When orthorhombic IrAsTe (Pca21, #29) is calculated with r²SCAN+D3(BJ), the hole mass (harmonic mean over directions) is 0.341 m_e. We ran r²SCAN+rVV10 on an atomically thin sheet of rhombohedral Th2S2SeH2 (R-3m, #166) (3 layers) (remark: doubtful) and found that its hole mass (harmonic mean over directions) is 0.967 m_e. When cubic FrTlCl3 (Fm-3m, #225) is calculated with DFT (PBEsol), the hole mass (harmonic mean over directions) is 0.582 m_e, the shear modulus (Hill average) is 7.19 GPa, the Young's modulus (Hill average) is 19.31 GPa, the elastic constant C11 is 41.91 GPa and the elastic constant C12 is 9.69 GPa. We ran r2SCAN meta-GGA on monoclinic Li2Al2Se3S (C2, #5) (remark: doubtful) and found that its hole mass (harmonic mean over directions) is 0.670 m_e.